crystal & system & functional & Bader charge on a single Hf atom at 3.9 Å from the defect centre [e] & O Bader charge (mean of 2 atoms, 4.0 Å from defect centre) [e] & Bader charge on a single O atom at 4.6 Å from the defect centre [e] & Bader charge on a single O atom at 5.8 Å from the defect centre [e] \\
\hline
m-hafnium oxide & defect pair of a C dopant on an O site and a Sr dopant on a Hf site, charge +2, on the O site with 3 Hf at 2.04 to 2.14 Å & DFT (r2SCAN) & 2.60 & -1.29 & -1.35 & -1.33 \\